Simulation summary

When ScSbSe2Te in P2/m is calculated with PET-MAD-S 1.6+D3(BJ) (machine-learned potential), the bulk modulus B is 32 GPa.
As measured, Au (Fm-3m) has a bulk modulus of 165 GPa. When Au in Fm-3m is calculated with DFT-PBE, the bulk modulus B is 140 GPa.
When Ba2LaSbO6 in #148 is calculated with DFT (r2SCAN), the bulk modulus B is 128 GPa.
When SrGa3 in #221 is calculated with DFT-PBE, the bulk modulus B is 38 GPa.
When B2 YAu in #221 is calculated with DFT-PBE, the bulk modulus B is 87 GPa.
When Sn3SiGe4 in P-43m is calculated with PET-MAD-S 1.6 (machine-learned potential), the bulk modulus B is 55 GPa.
When IrCo3GeSi3 in #6 is calculated with SevenNet-0 (machine-learned potential), the bulk modulus B is 190 GPa.
We ran DFT (LDA) on Sn2GeSi5 in #8 and found that its bulk modulus B is 77 GPa.
We ran rev-vdW-DF2 on SiSSe in P3m1 and found that its bulk modulus B is 43 GPa.
When Rb2WCl6 in #225 (at the lattice parameters of Rb2WBr6) is calculated with DFT-PBEsol, the bulk modulus B is 3 GPa.
When Ga3AlAs3Sb in #25 is calculated with PET-OMAD-S (machine-learned potential), the bulk modulus B is 58 GPa.
When Sc2GaAlO6 in #187 is calculated with DFT (LDA), the bulk modulus B is 216 GPa.
We ran PET-OMat-S (machine-learned potential) on TiTaRuAl in #47 and found that its bulk modulus B is 169 GPa.
When Li2SbVO6 in #148 is calculated with vdW-DF-C09, the bulk modulus B is 154 GPa.
We ran DFT-PBEsol on C15 HfZn2 in Fd-3m and found that its bulk modulus B is 125 GPa.
We ran DFT-PBEsol on WMoN2 in #194 and found that its bulk modulus B is 399 GPa.